{"formula": "BaTm2S4", "sg": "Pnma", "case": "calculated at 600 K", "xc": "r2SCAN+rVV10", "a-axis lattice thermal conductivity of a single 100 nm grain [W/(m K)]": 1.1, "lattice thermal conductivity along the b axis within a single 100 nm grain [W/(m K)]": 2.2, "κL along c in a single 100 nm grain [W/(m K)]": 1.2}
{"formula": "Ag2Mg2TeO6", "sg": "C2/m", "case": "calculated at 300 K", "xc": "r2SCAN", "a-axis lattice thermal conductivity of a single 100 nm grain [W/(m K)]": 6.4, "lattice thermal conductivity along the b axis within a single 100 nm grain [W/(m K)]": 6.2, "κL along c in a single 100 nm grain [W/(m K)]": 7.7}
{"formula": "ZnSnSbAs", "sg": "I2_12_12_1", "case": "calculated at 600 K", "xc": "r2SCAN+rVV10", "a-axis lattice thermal conductivity of a single 100 nm grain [W/(m K)]": 3.0, "lattice thermal conductivity along the b axis within a single 100 nm grain [W/(m K)]": 2.9, "κL along c in a single 100 nm grain [W/(m K)]": 2.6}
{"formula": "CuZn2GaTe4", "sg": "I-42m", "case": "calculated at 300 K", "xc": "r2SCAN+rVV10", "a-axis lattice thermal conductivity of a single 100 nm grain [W/(m K)]": 5.5, "lattice thermal conductivity along the b axis within a single 100 nm grain [W/(m K)]": 5.5, "κL along c in a single 100 nm grain [W/(m K)]": 4.9}
{"formula": "MgHgZn2Se4", "sg": "I-42m", "case": "calculated at 300 K", "xc": "r2SCAN+rVV10", "a-axis lattice thermal conductivity of a single 100 nm grain [W/(m K)]": 1.8, "lattice thermal conductivity along the b axis within a single 100 nm grain [W/(m K)]": 1.8, "κL along c in a single 100 nm grain [W/(m K)]": 1.2}
{"formula": "AgCrTe2", "sg": "R3m", "case": "at 300 K", "xc": "r2SCAN+rVV10", "a-axis lattice thermal conductivity of a single 100 nm grain [W/(m K)]": 0.82, "lattice thermal conductivity along the b axis within a single 100 nm grain [W/(m K)]": 0.82, "κL along c in a single 100 nm grain [W/(m K)]": 0.58}
{"formula": "double perovskite Sr2LuIrO6", "case": "calculated at 600 K", "xc": "r2SCAN", "a-axis lattice thermal conductivity of a single 100 nm grain [W/(m K)]": 1.8, "lattice thermal conductivity along the b axis within a single 100 nm grain [W/(m K)]": 1.8, "κL along c in a single 100 nm grain [W/(m K)]": 1.8}
{"formula": "Ba3GeS5", "sg": "I4/mcm", "case": "at 300 K", "xc": "r2SCAN+rVV10", "a-axis lattice thermal conductivity of a single 100 nm grain [W/(m K)]": 0.66, "lattice thermal conductivity along the b axis within a single 100 nm grain [W/(m K)]": 0.66, "κL along c in a single 100 nm grain [W/(m K)]": 0.75}
{"formula": "BaSrBi2O6", "sg": "P2_1", "case": "calculated at 300 K", "xc": "r2SCAN", "a-axis lattice thermal conductivity of a single 100 nm grain [W/(m K)]": 1.4, "lattice thermal conductivity along the b axis within a single 100 nm grain [W/(m K)]": 1.4, "κL along c in a single 100 nm grain [W/(m K)]": 1.2}
{"formula": "CsLaCdTe3", "sg": "Cmcm", "case": "calculated at 300 K", "xc": "r2SCAN+rVV10", "a-axis lattice thermal conductivity of a single 100 nm grain [W/(m K)]": 1.1, "lattice thermal conductivity along the b axis within a single 100 nm grain [W/(m K)]": 0.31, "κL along c in a single 100 nm grain [W/(m K)]": 0.73}
{"formula": "wurtzite aluminum antimonide", "case": "calculated at 600 K", "xc": "r2SCAN+rVV10", "a-axis lattice thermal conductivity of a single 100 nm grain [W/(m K)]": 8.8, "lattice thermal conductivity along the b axis within a single 100 nm grain [W/(m K)]": 8.8, "κL along c in a single 100 nm grain [W/(m K)]": 8.1}
{"formula": "NdY3S6", "sg": "P2_1/m", "case": "calculated at 300 K", "xc": "r2SCAN", "a-axis lattice thermal conductivity of a single 100 nm grain [W/(m K)]": 1.6, "lattice thermal conductivity along the b axis within a single 100 nm grain [W/(m K)]": 3.4, "κL along c in a single 100 nm grain [W/(m K)]": 2.0}
{"formula": "γ-yttrium disilicate", "case": "calculated at 300 K", "xc": "r2SCAN", "a-axis lattice thermal conductivity of a single 100 nm grain [W/(m K)]": 3.8, "lattice thermal conductivity along the b axis within a single 100 nm grain [W/(m K)]": 3.8, "κL along c in a single 100 nm grain [W/(m K)]": 4.3}
{"formula": "Ca2Pb", "sg": "Pnma", "case": "at 600 K", "xc": "r2SCAN", "a-axis lattice thermal conductivity of a single 100 nm grain [W/(m K)]": 0.51, "lattice thermal conductivity along the b axis within a single 100 nm grain [W/(m K)]": 0.66, "κL along c in a single 100 nm grain [W/(m K)]": 0.53}
{"formula": "In3O2F5", "sg": "Pnma", "case": "calculated at 600 K", "xc": "r2SCAN", "a-axis lattice thermal conductivity of a single 100 nm grain [W/(m K)]": 2.2, "lattice thermal conductivity along the b axis within a single 100 nm grain [W/(m K)]": 1.5, "κL along c in a single 100 nm grain [W/(m K)]": 1.7}
{"formula": "orthorhombic manganese germanium nitride", "case": "calculated at 600 K", "xc": "r2SCAN", "a-axis lattice thermal conductivity of a single 100 nm grain [W/(m K)]": 9.2, "lattice thermal conductivity along the b axis within a single 100 nm grain [W/(m K)]": 8.2, "κL along c in a single 100 nm grain [W/(m K)]": 9.9}
{"formula": "BaCO3 (barium carbonate)", "sg": "Pmmn", "case": "calculated at 300 K", "xc": "r2SCAN", "a-axis lattice thermal conductivity of a single 100 nm grain [W/(m K)]": 1.1, "lattice thermal conductivity along the b axis within a single 100 nm grain [W/(m K)]": 1.4, "κL along c in a single 100 nm grain [W/(m K)]": 1.4}
{"formula": "YAu2(SO4)4", "sg": "C2/m", "case": "calculated at 300 K", "xc": "r2SCAN", "a-axis lattice thermal conductivity of a single 100 nm grain [W/(m K)]": 1.4, "lattice thermal conductivity along the b axis within a single 100 nm grain [W/(m K)]": 2.5, "κL along c in a single 100 nm grain [W/(m K)]": 1.2}
{"formula": "AgCuGa2Se4", "sg": "I-4", "case": "calculated at 300 K", "xc": "r2SCAN", "a-axis lattice thermal conductivity of a single 100 nm grain [W/(m K)]": 1.3, "lattice thermal conductivity along the b axis within a single 100 nm grain [W/(m K)]": 1.3, "κL along c in a single 100 nm grain [W/(m K)]": 1.1}
{"formula": "monoclinic neodymium aluminum borate", "sg": "C2/c", "case": "calculated at 300 K", "xc": "r2SCAN", "a-axis lattice thermal conductivity of a single 100 nm grain [W/(m K)]": 6.1, "lattice thermal conductivity along the b axis within a single 100 nm grain [W/(m K)]": 7.0, "κL along c in a single 100 nm grain [W/(m K)]": 4.1}
{"formula": "Sr3Ga2As4", "sg": "C2/c", "case": "at 300 K", "xc": "r2SCAN+rVV10", "a-axis lattice thermal conductivity of a single 100 nm grain [W/(m K)]": 1.2, "lattice thermal conductivity along the b axis within a single 100 nm grain [W/(m K)]": 1.5, "κL along c in a single 100 nm grain [W/(m K)]": 1.2}
{"formula": "VNICl3", "sg": "P-1", "case": "calculated at 300 K", "xc": "r2SCAN+U+rVV10", "a-axis lattice thermal conductivity of a single 100 nm grain [W/(m K)]": 1.1, "lattice thermal conductivity along the b axis within a single 100 nm grain [W/(m K)]": 1.4, "κL along c in a single 100 nm grain [W/(m K)]": 0.69}
{"formula": "MgCoFe4O8", "sg": "R3m", "case": "calculated at 600 K", "xc": "r2SCAN+U", "a-axis lattice thermal conductivity of a single 100 nm grain [W/(m K)]": 5.4, "lattice thermal conductivity along the b axis within a single 100 nm grain [W/(m K)]": 5.4, "κL along c in a single 100 nm grain [W/(m K)]": 5.0}
{"formula": "Rb2YBiSe4", "sg": "P2/m", "case": "calculated at 300 K", "xc": "r2SCAN+rVV10", "a-axis lattice thermal conductivity of a single 100 nm grain [W/(m K)]": 1.5, "lattice thermal conductivity along the b axis within a single 100 nm grain [W/(m K)]": 1.9, "κL along c in a single 100 nm grain [W/(m K)]": 1.1}